[transition-state theory on HSE06-D3(BJ)//r²SCAN+rVV10] Mo native oxide, modeled as a-MoO3 with 4.1 OH/nm², reaction O-H* + HfCl4 → O-HfCl3* + HCl at a full inhibitor layer of aniline (bound by aniline + OH* → C6H6N* + H2O; 2.7 per nm²), less one molecule per cell,, 10 Pa gas pressure, 1.46 nm² cell (remark: not checked against measurements; from a constrained structure, not a true saddle; one patch of a glass that a learned potential made; with estimated vibrations): Arrhenius activation energy Ea with the adsorbed state as initial state, T = 250 °C = 0.50 eV, log10 of the first-order rate constant for reaction of the adsorbed species, in s⁻¹, at 250 °C = 8.3, log10 of the fraction of impinging molecules that react at 250 °C = 0.0